DFT results

formula & case & method & mean atomic charge of Pr from Bader analysis [e] & mean atomic charge of Zr from Bader analysis [e] & mean atomic charge of O from Bader analysis [e] \\
\hline
Pr-doped monoclinic ZrO$_2$ (P21/c) with Pr on 18.8% of cation sites and charge-compensating vacancies on 4.69% of O sites & cell and ions relaxed to zero stress, single Zr$_{26}$Pr$_6$O$_{61}$ SQS cell & r2SCAN+rVV10 & 2.21 & 2.67 & -1.35 \\